Computed values

## HgCTe₂ in No. 160
rev-vdW-DF2 results
calculated VBM–CBM gap: 0.00 eV

## GeSb2SeTe3, sheet
DFT (r2SCAN) results
calculated VBM–CBM gap: 0.45 eV

## zirconium germanate (ZrGeO₄) in No. 65
HSE06@PBE results
calculated VBM–CBM gap: 3.23 eV

## HfSnS₄ in No. 82
PBE0@PBE results
calculated VBM–CBM gap: 3.32 eV